compound  space group  system  theory  remark  result
amorphous SiOCN with 11 at.% H (Si40O40N18C10H14 model)  -  reaction Si-C + HF → Si-F + H-C of one molecule with one Si-C bond, at one 1.84 Å bond picked for a low transition state, with the attacked Si bonded to 2 O, 1 N and 1 C, and the leaving C to 4 Si at angles of 96°, 103° and 119° to the bond  r²SCAN on r²SCAN+rVV10 geometries  the same calculation in r2SCAN+rVV10 missed its lab check on reaction energies; the glass is a bond-switching model  reaction energy (from the free gas and the empty glass, negative if favourable) -1.21 eV
the reaction cyclo[C(CH)CCCHCH]* → CHC(C)CHCHC* on Si-terminated NiSi2(111)  -  -  harmonic transition-state theory on r²SCAN+rVV10//rev-vdW-DF2  the same calculation in rev-vdW-DF2 missed its lab check on barriers; the surface itself rearranges; the saddle has no imaginary mode on a rigid slab  log10 of the backward rate constant in s⁻¹ (300 °C) 3.8
intermediate in the aqueous cleavage of the Si-F bond of SiH2(SiH3)-F (a cluster model of silicon after a halogen's etch) by water (helped by HF)  -  3 further explicit waters, etchant at 1 mol/L, associative path; at this point: adduct  ωB97M-V/SMD//B3LYP-D4  -  Si-F Wiberg bond order (bond to the leaving group) 0.48; intrinsic atomic orbital charge on the central Si 0.88 e; intrinsic atomic orbital charge on the leaving F -0.62 e; Si-O Wiberg bond order (new bond) 0.23
amorphous ternary oxide containing gallium and zinc in a mole ratio of 1 to 5  -  Zn atom (neighbours O at 1.93, 1.96 and 2.06 Å; nearest metal Ga at 2.71 Å; 1.96 Å from the defect) at an O vacancy holding one H (charge 0; as H on metal; the missing O was bonded to 1 Ga and 3 Zn; nearest metals Ga at 1.6 Å, Zn at 2.0 Å, Zn at 2.1 Å, Zn at 2.8 Å and Ga at 3.2 Å)  LAK on r²SCAN geometries  not checked against measurements; a learned potential made the glass; the isotropic part lacks core polarization; this form is never the stable one in HSE06  isotropic ⁶⁷Zn hyperfine coupling 298 MHz; principal ⁶⁷Zn hyperfine value (smallest in size) 286 MHz; principal ⁶⁷Zn hyperfine value (middle in size) 289 MHz; principal ⁶⁷Zn hyperfine value (largest in size) 318 MHz
low-density a-InGaZnO4 model with ρ = 5.53 g·cm⁻³  -  In atom (neighbours O at 2.02, 2.10, 2.18 and 2.23 Å; H at 1.88 Å; nearest metal In at 3.24 Å; 1.88 Å from the defect) at an O vacancy holding two H (charge 0; as two H on metals; the missing O was bonded to 4 In; nearest metals In at 2.1 Å, In at 2.3 Å, In at 2.3 Å, In at 2.5 Å and Zn at 3.5 Å)  LAK on r²SCAN geometries  such values missed their lab check, which had only other elements; a learned potential made the glass; the structure isn't a minimum in HSE06  quadrupole coupling C_Q of ¹¹⁵In -290 MHz; field-gradient asymmetry η 0.24
AlCl on the (111) surface of copper  -  -  rev-vdW-DF2  this method missed its lab check  adsorption energy (negative if bound) -2.14 eV; formation energy (against Al(s), HCl(g) and H2(g)) -1.75 eV
amorphous In-Zn oxide (In:Zn = 1:1)  -  Zn atom (bonded to 4 O; 3.38 Å from the defect) at an O vacancy holding one H (charge +1; as H on metal; the missing O was bonded to 1 In and 3 Zn; nearest metals Zn at 1.9 Å, In at 1.9 Å, Zn at 2.1 Å, Zn at 2.6 Å and Zn at 3.3 Å)  r2SCAN  not checked against measurements; a learned potential made the glass; without the cell's charged background, about 0.2 eV higher per unit of positive charge; with the core hole its sign may differ  initial-state Zn 1s binding-energy shift (relative to its element's mean in the defect-free film) -0.13 eV; initial-state Zn 1s binding-energy shift (relative to the same atom without the defect) 0.38 eV
perovskite SrTiO3 with 1 W for Ti and 1 Sr vacancy in 4 formula units  -  lowest arrangement found, stress-free, space group P1  r²SCAN+rVV10  not checked against measurements  share of O in the valence band edge 0.97; share of Ti in the conduction band edge 0.44; share of W in the conduction band edge 0.44; share of O in the conduction band edge 0.11
Pca2₁ ZrO2 with Ge on 12.5% of cation sites, the dopants filling neighbouring cation planes one after another along a  -  Zr28Ge4O64 cell at its equilibrium lattice parameters  LDA  not checked against measurements  mean optical permittivity 5.43
the gas-phase dissociative ionization e⁻ + Ti(MeCp)F3 → Ti(MeCp)F2 + F⁺ + 2 e⁻  -  -  r²SCAN-D4//ωB97X-D3(BJ)  not checked against measurements  thermochemical threshold energy at 0 K 23.18 eV
N dangling bond (backed by three Ga) with added H near the interface of SiO2 on the polar faces of GaN  -  SiO2/GaN interface 2, nitrogen-polar (000-1) orientation of the GaN, 1.1 Å into the GaN  HISS  one site in one model; a lower structure may be missing; not checked against measurements  binding energy (positive if bound) relative to a free H atom (charge 0 before and after) 4.73 eV; binding energy (positive if bound) relative to a free H atom (Fermi level at the VBM of GaN) 4.73 eV; binding energy (positive if bound) relative to a free H atom (Fermi level at mid-gap of GaN) 4.73 eV; binding energy (positive if bound) relative to a free H atom (Fermi level at the CBM of GaN) 2.92 eV
alpha-quartz SiO2  -  Ge_Si-H_i complex, charge -1, atom: O with 1 Si at 1.59 Å and 1 Ge at 1.89 Å, 1.7 Å from the defect  r²SCAN ΔSCF  such values missed their lab check  core-level O 1s binding-energy shift (relative to the perfect crystal) -2.93 eV; initial-state part of the O 1s shift (relative to the perfect crystal) -2.23 eV; final-state (screening) part of the O 1s shift (relative to the perfect crystal) -0.70 eV
an O vacancy holding one H in amorphous In-Ga-Zn oxide (In:Ga:Zn = 5:1:3)  -  charge +1, with H bonded to Ga at 1.70 Å, In at 2.39 Å, and 2.66 Å from the nearest O  r2SCAN  a learned potential made the glass; this method's wavenumbers just missed their lab check  highest harmonic wavenumber of H 1377 cm-1; Bader charge of H -0.50 e
loss of one Cl atom from adsorbed AlCl3 to the Mo(111) surface, leaving AlCl2* and Cl*  -  -  non-spin-polarized r²SCAN+rVV10//rev-vdW-DF2  the same calculation in rev-vdW-DF2 missed its lab check; these minima needn't be the lowest  forward barrier from the local minimum just before the transition state 0.294 eV; reverse barrier from the local minimum just after the transition state 0.300 eV
Si(110), with one H on each top Si atom  -  reaction Si-H* + SiH4 → Si-SiH3* + H2, 1.25 nm² cell, gas at 10 Pa  transition-state theory on optB88-vdW//r²SCAN+rVV10  r2SCAN+rVV10 missed its lab check on sticking probabilities; a lower path may exist  log10 of the net rate per site in s⁻¹, ignoring competing reactions (150 °C) -26.1; log10 of the net rate per site in s⁻¹, ignoring competing reactions (250 °C) -20.6; log10 of the net rate per site in s⁻¹, ignoring competing reactions (350 °C) -16.9; log10 of the net rate per site in s⁻¹, ignoring competing reactions (450 °C) -14.1
Si(nPr)Cl3 adsorbed on bare Ru(0001)  -  coverage 0.99 per nm², intact  rev-vdW-DF2  at best metastable, as a reacted form is lower in r2SCAN+rVV10  shortest bond from adsorbate Cl to surface Ru 2.60 Å
gas-phase reaction ZrBr(OMe)3 → Zr(OMe)3 + Br  -  -  r²SCAN-D4//PBE0-D3(BJ)  not checked against measurements  bond dissociation enthalpy at 298 K 436.7 kJ/mol
4H-SiC  -  C_Si-C_i complex, 4H polytype, charge +1, Cs symmetry, local vibrational mode: the 7th highest of 7, mostly of atoms other than the defect's C and C, in a phonon gap  r2SCAN  its lab check passed, but had no case like this  harmonic wavenumber 705 cm-1
gaseous CH3CH(CH3)NCCH2  -  10 Pa in 100 Pa N2  unimolecular rate theory on ωB97M(2)//PBE0-D3(BJ)  the same calculation in ωB97M-V missed its lab check on main-group rates; faster routes may be missing  log10 of an upper bound on the total one-step unimolecular decomposition rate in s⁻¹ (100 °C) -12.3; log10 of an upper bound on the total one-step unimolecular decomposition rate in s⁻¹ (200 °C) -5.5; log10 of an upper bound on the total one-step unimolecular decomposition rate in s⁻¹ (300 °C) -1.3; log10 of an upper bound on the total one-step unimolecular decomposition rate in s⁻¹ (400 °C) 1.4; temperature at which an upper bound on the total one-step unimolecular decomposition rate reaches 0.01 s⁻¹ 280 °C
Zn-Hf co-doped wurtzite AlN with 8.33% Zn and 8.33% Hf on the cation sites  -  (0001) thin film under -2% biaxial strain, one quasirandom Al40Zn4Hf4N48 supercell  PBEsol  the same calculation in r2SCAN+rVV10 missed its lab check  electromechanical coupling kt² 5.8 %
orthorhombic (Pca2_1) Hf0.5Zr0.5O2(001) ferroelectric capacitor with Mo(110) electrodes at zero bias  -  8 cation planes thick, ordered alloy, bcc Mo strained to fit the film, abrupt single-domain model, polarization counted from cubic fluorite, with 1/6 O removed for each outermost cation at its top interface, polarized toward the top interface  LDA on r²SCAN+rVV10 geometries  the same calculation in HSE06 missed its lab check  electron barrier (interface that the polarization points away from) 1.35 eV; electron barrier (interface that the polarization points toward) 1.21 eV; hole barrier (interface that the polarization points away from) 2.65 eV; hole barrier (interface that the polarization points toward) 2.78 eV
w-AlN:In with In at 8.33% of cation sites, filling adjacent (0001) cation layers successively  -  Al44In4N48 cell at its equilibrium lattice parameters  LDA  not checked against measurements  lattice constant a 3.120 Å; lattice constant c 5.016 Å
gas-phase dissociative electron attachment e⁻ + GeF4(OMe2) → GeF4⁻ + Me2O  -  -  r²SCAN-D4//ωB97X-D3(BJ)  not checked against measurements  thermochemical threshold energy at 0 K -1.06 eV
beta-Si3N4  P63/m  interstitial Ti, net spin 1 μB at charge -1 and 0 μB at charge -2  DD-r²SCAN  one charge is never the lowest (negative U)  mass-weighted displacement ΔQ between the charge states (-1/-2) 2.20 amu^½ Å; largest displacement of an atom between the charge states (-1/-2) 0.21 Å